First-principles data

| crystal | case | functional | remark | result |
|---|---|---|---|---|
| Mo(OH)Cl₄(ads) → MoCl₄(ads) + OH(ads) on Mo(111) | - | rev-vdW-DF2 | this method puts whole depositions too far uphill | reaction energy (each species adsorbed separately) 0.15 eV |
| transfer of one hydrogen atom from CH₃OH* to the surface, leaving CH₂OH*, on Ru(0001) initially covered with 1.9 EtCp groups/nm² | 1.59 nm² cell | RPBE//rev-vdW-DF2 | not checked against measurements | reaction energy (each species adsorbed separately) 0.32 eV |
| elementary step CCC* → C2* + C* on Al₃Ta(110) with Al termination | - | RPBE//rev-vdW-DF2 | not checked against measurements | reaction energy (each species adsorbed separately) 2.16 eV |
| transformation of surface-bound Mo(NH₃)(OH) into surface-bound Mo(H₂O)(NH₂) on the Mo/N-terminated (001) facet of β-phase Mo₂N | - | optB88-vdW//rev-vdW-DF2 | this method puts whole depositions too far uphill | reaction energy (each species adsorbed separately) 0.38 eV |
| the reaction PO* → O* + P* on Co/Si-terminated CoSi(100) | - | RPBE//rev-vdW-DF2 | not checked against measurements | reaction energy (each species adsorbed separately) -0.13 eV |
| otherwise clean Si(001)-2×1 with in-plane strain ε∥ = −3.0% | reaction GeH3* → GeH2* + H* (decomposition of an adsorbed fragment; the group's H moves to a surface Si atom that is two bonds from its site, and its Ge atom bonds to a surface Si atom that is bonded to its site) at the two atoms of one dimer (Si-GeH3 and Si-H), 2.22 nm² cell | RPBE//r2SCAN+rVV10 | not checked against measurements; a bare dimer is flat rather than buckled in some state; a state with two lone dangling bonds may have a lower, spin-polarized form | reaction energy 0.37 eV |
| NH₂/NH-terminated amorphous Si₃N₄ (4.3 NH₂/nm², 4.3 NH/nm²) | reaction [C5H7O2]* + WCl5 → Cl* + [C5H7O2]WCl4 at a full inhibitor layer of acetylacetone (enol) (bound by Hacac + NH2* → C5H7O2* + NH3; 3.4 per nm²), 1.16 nm² cell | optB88-vdW//r2SCAN+rVV10 | not checked against measurements; its edge-sharing tetrahedra may be unusually reactive; one patch of a glass that a learned potential made; the slab has a lower form | reaction energy (from the separated reactants to the adsorbed products) -0.03 eV; reaction energy (from the separated reactants to the separated products) -0.81 eV |
| H-transfer step from adsorbed CH₃NHCCH₂ to the Rh(111) surface, CH₃NHCCH₂* → CH₂CNHCH₂* + H* | - | optB88-vdW//rev-vdW-DF2 | not checked against measurements | reaction energy (each species adsorbed separately) -0.02 eV |